Crystal; Symmetry; System; Method; Remark; Result
Ti2CN; I41/amd; Nb dopant on a Ti site, ordered phase of the alloy; r²SCAN; -; "net Bader charge of niobium 1.95 e; magnetic moment on the Nb atom 0 μ_B; relaxation volume ΔV_rel 2.8 Å^3; closest Nb-C contact 2.13 angstrom; closest Nb-N contact 2.16 angstrom"
wurtzite AlN; P63mc; Ca on Al's site next to O on N's site, charge +1, spin 1/2, about C1 symmetry, nucleus: N with 4 Al at 1.85 to 1.91 Å, 2.81 Å from the atom with the most spin; HSE; -; "a_iso(¹⁴N) 3.38 MHz; nitrogen-14 anisotropic hyperfine parameter (A∥ − a)/2 3.19 MHz; ¹⁴N quadrupole coupling constant e²qQ/h -0.13 MHz; asymmetry parameter of the electric-field-gradient (EFG) tensor 0.52; atomic spin population (Voronoi partitioning) 0.055 electrons; local s-channel spin population (PAW-sphere projection) 0.002 electrons"
gaseous SiH2(OH); -; name: dihydrido(hydroxo)silicon; G0W0@ωB97X-D3(BJ)//ωB97X-D3(BJ); not checked against measurements; "electron binding energy of occupied level 1, numbered downward from the highest with degenerate levels taken together 8.5 eV; electron binding energy of occupied level 2, numbered downward from the highest with degenerate levels taken together 12.1 eV; electron binding energy of occupied level 3, numbered downward from the highest with degenerate levels taken together 12.5 eV; electron binding energy of occupied level 4, numbered downward from the highest with degenerate levels taken together 13.0 eV; electron binding energy of occupied level 5, numbered downward from the highest with degenerate levels taken together 13.6 eV; electron binding energy of occupied level 6, numbered downward from the highest with degenerate levels taken together 13.9 eV"
amorphous In-Ga-Zn oxide (In:Ga:Zn = 3:2:1); -; "O atom (bonded to 2 In and 1 Ga; 2.71 Å from the defect) at an O vacancy (charge +2; the missing O was bonded to 4 In; nearest metals In at 2.4 Å, In at 2.4 Å, In at 2.6 Å, In at 2.7 Å and Ga at 3.3 Å)"; r²SCAN; "not checked against measurements; a learned potential made the glass; includes a lasting rearrangement of the glass; without the cell's charged background, about 0.2 eV higher per unit of positive charge; with the core hole its sign may differ"; "initial-state oxygen 1s core-electron binding energy minus its mean value in the film without defects 0.53 eV; initial-state oxygen 1s core-electron binding energy minus that of the same atom without the defect 0.17 eV"
clean GaAs(110); -; "reaction Sb(CH3)3(g) → Sb(CH3)2* + CH3* (dissociative adsorption; Sb(CH3)2 goes to the As atom and CH3 to the Ga atom) at two top atoms that face each other across a trough (bare Ga and bare As), 1.35 nm² cell"; r2SCAN+rVV10; -; "zero-point vibrational contribution to the activation energy out of the adsorbed precursor state -0.03 eV; change in the transition-state energy on including ZPE, versus separated reactants -0.01 eV; zero-point correction to E_ads before reaction 0.02 eV; zero-point energy correction to the reaction energy from the separated reactants to the product -0.01 eV"
gas-phase dissociative electron attachment e⁻ + ScCl2(OiPr) → ScCl2 + OiPr⁻; -; -; CCSD(T)//ωB97X-D3(BJ); not checked against measurements; thermochemical threshold at 0 K 3.80 eV
splitting of CH3N(C)CHCNC* into co-products CH3N(C)CHC* and CN* on the (0001) face of cobalt; -; -; optB88-vdW//rev-vdW-DF2; the same calculation in rev-vdW-DF2 missed its lab check; activation barrier relative to the adsorbed reactant 0.51 eV
amorphous In-Ga-Zn oxide (In:Ga:Zn = 10:1:1); -; "O atom (bonded to 3 In; 3.39 Å from the defect) at an O vacancy holding one H (charge -1; as H on metal; the missing O was bonded to 4 In; nearest metals In at 2.0 Å, In at 2.0 Å, In at 2.5 Å, In at 2.5 Å and Zn at 3.4 Å)"; LAK on r2SCAN geometries; "such values missed their lab check; a learned potential made the glass; it may ionize in a larger cell; metals trap two of the electrons, and in HSE06 such forms are almost never as stable as charge +1"; NQCC C_Q for ¹⁷O 4.46 MHz
F diffusion along the coincidence interface of Rh(111) with TiN(001); -; matched at 16:11 surface cells, rotated by 4.3°, TiN strained by 2.4% and -0.8%; GGA-PBEsol; "the same calculation in r2SCAN missed its lab check; an idealized interface"; "Q ∥ [-101] (incl. any defect formation) 2.39 eV; Q ∥ [1-21] (incl. any defect formation) 2.39 eV; activation energy difference relative to bulk diffusion, along the easiest direction -0.08 eV; activation energy in the easiest direction minus the bulk value, plus the segregation energy -2.67 eV"
clean Si(100)-p(2×2) with buckled dimers; -; "band of the antisymmetric deformation of CH3 bonded to N (mixed with the antisymmetric deformation of CH3 bonded to C; scissor of CH2 bonded to C and N; 10 modes per cell) at the reacting site after the step Hf(NEtMe)4 → Hf(NEtMe)3* + NEtMe*, slab model with a cell area of 1.2 nm²"; r2SCAN+rVV10; "not checked against measurements; the product may have lower forms"; out-of-plane IR intensity per cell 16 km/mol
ordered Ga0.25Al0.75P; P-43m; B dopant on a P site, ordered phase of the alloy; r²SCAN; -; "Bader charge on B for defect charge state q = +1 -1.44 e; Bader charge on B for defect charge state q = 0 -1.77 e; Bader charge on B for defect charge state q = -2 -2.45 e"
a Si vacancy with added H near the interface of SiO2 on Si(001) (model 3); -; 3.4 Å into the Si from interface 1; TASK; "one site in one model; includes a wider rearrangement of the stack; its rebonding leaves an atom further out short of a bond; the same calculation in HSE06 missed its lab check"; (0/-1) charge transition level above the Si VBM 0.49 eV
aqueous oxidation of the SiF-Si back bond at a corner site of an H-capped Si10 cluster modelling silicon (111), by H2O2 with HF; -; stepwise oxidation by 1 molar preassociated etchant with 3 added explicit waters; LC-ωPBE-D3(BJ)/SMD//B3LYP-D4; "this method missed its lab check; a structure keeps a stray imaginary mode"; relative Gibbs energy of the intermediate adduct (25 °C, separated reactants taken as zero) 80.8 kJ/mol
monoclinic zirconium oxide; P21/c; complex formed by a Sc dopant on a Zr site and a N dopant on an O site, minimum-energy configuration at every charge state; DD-r2SCAN; "the pair may not be bound; its two charges lie on unlike sites or axes; not checked against measurements"; "transition level ε(+1/-2) measured from the VBM 2.54 eV; shift per unit pressure of the (+1/-2) defect level measured from the valence band edge, E_T − E_V 7 meV/GPa; pressure coefficient of the depth of the (+1/-2) charge transition level below the conduction band edge -5 meV/GPa"
interface-adjacent H interstitial at the coherent In0.5Ga0.5P/GaAs(001) heterointerface; -; 4.2 Å into GaAs from interface 1, bonded to 1 As + 1 Ga at charge +1 and to 1 Ga at charge -1; HSE; one site in one model; "net spin moment, q = +1 0.00 μ_B; shortest bond length of the H atom, to As, charge state +1 1.528 angstrom; atomic charge of H in the intrinsic atomic orbital basis, charge state +1 -0.05 e"
H interstitial close to the Si(001)/Si3N4 interface; -; depth of 0.4 Å in amorphous Si3N4 from interface 1, 1 N neighbor(s) in charge state +1, 1 Si neighbor(s) in charge state -1; HSE; "one site in one model; a metastable level; its rebonding leaves an atom further out short of a bond; this method missed its lab check"; "(0/-1) charge transition level above the Si VBM 0.34 eV; (0/-1) charge transition level below the CBM of Si 0.79 eV; ε(0/-1) − E_VBM, a-Si3N4 1.84 eV; (0/-1) charge transition level below the CBM of amorphous Si3N4 2.61 eV"
OsAl; Pm-3m; Ta on Al's site, rich limits set by the pure elements or spontaneous vacancies, ignoring other compounds; r²SCAN; not checked against measurements; "Ta impurity formation energy in the Os-rich limit, referenced to bulk Ta -1.66 eV; Ta impurity formation energy in the Al-rich limit, referenced to bulk Ta -0.78 eV"
Ruddlesden-Popper Sr5Ti4O13 with 1 K for Sr and 1 Ta for Ti in 2 formula units; -; lowest arrangement found, stress-free, space group C2, the ideal Ruddlesden-Popper cell's axes a ≤ b; LDA; the same calculation in PBEsol on the r2SCAN+rVV10 structure missed its lab check; "electronic contribution to the permittivity along a 5.65; ε_∞ along b 5.65; optical permittivity ε_∞ along c 5.27"
a single N adatom on Mo(211); -; -; transition-state theory on r2SCAN+rVV10; "this method missed its lab check on barriers; the program warned about an electronic state; the slab's magnetism may be an artefact"; "hopping rate per path in the second easiest direction at 25 °C 1.7e-06 s⁻¹; hopping rate per path in the second easiest direction at 100 °C 0.010 s⁻¹; hopping rate per path in the second easiest direction at 250 °C 190 s⁻¹; hopping rate per path in the second easiest direction at 400 °C 46000 s⁻¹"
low-cristobalite SiO2(101) (NH2 coverage: 4.9 nm⁻²); -; "band of the Si-N stretch of NH bonded to Hf and Si (mixed with the motion of the slab's own bonds; one mode per cell) at the reacting site after the step N-H* + HfCl4 → N-HfCl3* + HCl, slab model with a cell area of 1.6 nm²"; HSE06-D3(BJ); "not checked against measurements; one of several forms of this termination; the product may have lower forms"; out-of-plane IR intensity per cell 200 km/mol
amorphous Ga-Zn oxide (Ga:Zn = 1:5); -; O atom (of those within 4 Å) whose 1s level changes most at interstitial H (charge -1); LAK on r2SCAN geometries; "such values missed their lab check; a learned potential made the glass; some sites include a lasting rearrangement of the glass; most sites probably have a lower form"; "mean magnitude of the ¹⁷O quadrupolar coupling constant C_Q over 27 sites 3.03 MHz; unsigned ¹⁷O QCC (C_Q), min. over 27 sites 1.12 MHz; largest absolute ¹⁷O quadrupole coupling constant C_Q among 27 sites 5.29 MHz; 1σ dispersion in the magnitude of C_Q (e²qQ/h) for ¹⁷O over 27 sites 1.12 MHz; mean absolute ¹⁷O NQCC (C_Q) for the 7 sites with a first coordination shell of 1 Ga and 3 Zn 2.56 MHz; mean abs(C_Q) of ¹⁷O over 6 sites coordinated by 3 Zn 3.80 MHz"
gas-phase protolysis MoCp2Cl2 + N2H4 → Mo(NH2NH)CpCl2 + CpH; -; -; r2SCAN-D4//ωB97X-D3(BJ); "the same calculation in ωB97M-V missed its lab check on activation energies; a far lower saddle may exist"; activation enthalpy ΔH‡ at 298 K for the singlet pathway from isolated reactants 47.5 kJ/mol
gas-phase protolysis Rh(C2H4)2(acac) + HBr → Rh(C2H4)2Br + Hacac; -; Hacac: acetylacetone (enol), acac: acetylacetonate; ωB97X-D3(BJ); -; "S(TS) − S(separated reactants) at 298 K and 1 bar on the singlet spin surface -139.8 J/(mol K); ZPE contribution to ΔH‡ relative to the separated reactants on the singlet surface -0.4 kJ/mol"
amorphous In-Zn oxide (In:Zn = 1:1); -; "In atom (bonded to 5 O; 3.49 Å from the defect) at an O vacancy with one H 4.2 Å away (charge +1; as H on metal; the missing O was bonded to 3 In and 1 Zn; the metals nearest to the vacant site are In at 2.0 Å, In at 2.3 Å, In at 2.5 Å, Zn at 2.6 Å and Zn at 2.6 Å)"; r²SCAN; "such values missed their lab check, which had only other elements; a learned potential made the glass"; "¹¹⁵In quadrupole coupling C_Q (eQV_zz/h) -162 MHz; EFG tensor asymmetry 0.77"